First-principles data

We ran DFT-PBEsol on the (0001) surface of yttrium(III) selenide (R-3c, No. 167) (film thickness 9.6 Å) and found that its electron affinity is 4.63 eV. When the (100) surface of BaI4 (P-1, No. 2) (film thickness 11.5 Å) is calculated with DFT (LDA), the electron affinity is 4.70 eV. We ran HISS on the (001) surface of perovskite InCrO3 (film thickness 5.2 Å) (remark: not the ground state) and found that its electron affinity is 3.98 eV. When the (11-20) surface of YScCS (P63mc, No. 186) (film thickness 8.9 Å) is calculated with optPBE-vdW, the electron affinity is 3.67 eV. We ran r2SCAN+D3(BJ) on a two-dimensional (2D) nanosheet of Hf3Pt2Se10 (C2/m, No. 12) (1-layer) and found that its electron affinity is 4.63 eV. When a two-dimensional (2D) nanosheet of W3MoS4Te4 (Cm, No. 8) (1-layer) is calculated with HISS, the electron affinity is 3.69 eV. We ran rev-vdW-DF2 on a sheet of HfSn4SSe9 (Cm) (2 layers) (remark: doubtful) and found that its electron affinity is 5.64 eV. When the (001) surface of PbSeO4 (P21/c) (10.5 Å film) is calculated with rev-vdW-DF2, the electron affinity is 4.15 eV.